compound & symmetry & case & functional & result \\
\hline
Cd3ZnS3Te & Pm & +1% biaxial strain in the (010) plane & GGA-PBEsol & energy relative to the unstrained structure 1.371 meV atom⁻¹; half-trace of the in-plane stress tensor (compression negative) 0.869 GPa \\
BaNiRhGe$_2$ & I$\bar{4}$m2, tetragonal & - & vdW-DF3-opt1 & volume 20.3 Å³ per atom \\